1. ordered Mg0.5Zn2.5Pd (C2/m, #12): HSE12s+SOC (remark: doubtful) density of states N(E) averaged over approximately EF ± 0.4 eV 0.232 states/eV per atom
2. Ni8N (Fm-3m, #225): r²SCAN total magnetic moment per atom 0.4 μB per atom
3. Cs2LiYI6 (Fm-3m, #225), neutral yttrium-on-lithium antisite, 40-atom cell, from the pure elements: AM05 (remark: doubtful: it includes the strain energy of another functional's geometry) defect formation energy 1.8 eV
4. ordered LiCl0.5Br0.5 (P-4m2, #115), bromine-site sulfur, 1 in 8: r²SCAN net magnetic moment of the simulation cell (spin only) 0.999 Bohr magnetons, highest spin moment of any atom 0.492 Bohr magnetons
5. CdPbAsSb (Cm): r²SCAN compression modulus 41 GPa
6. delta-Al3Ni2 (P-3m1, #164), nickel-site gallium, 1 in 12: HISS density of states N(E) averaged over approximately EF ± 0.4 eV 0.176 states/eV per atom
7. stannite Cu2ZnGeS4, germanium-site niobium, 1 in 5: DD-r²SCANH calculated maximum gap around the Fermi energy 1.470 eV, calculated HOMO-LUMO gap 1.470 eV, net magnetic moment of the simulation cell (spin only) 1 Bohr magnetons, highest spin moment of any atom 0.657 Bohr magnetons [experiment: undoped Cu2ZnGeS4 (stannite, I-42m): band gap 2.25 eV (300 K, direct)]
8. Cu2HgSiSe2Te2 (Fmm2, #42): GGA-PBEsol volume per atom 25 Å³ per atom